First-principles data

* hexagonal Fe₃Sn, (10-10) surface plane: RPBE *COOH adsorption energy ΔE from RPBE -0.15 eV, *HCOO adsorption energy ΔE from RPBE -0.89 eV, DFT-RPBE adsorption energy of COOH relative to that of HCOO 0.732 eV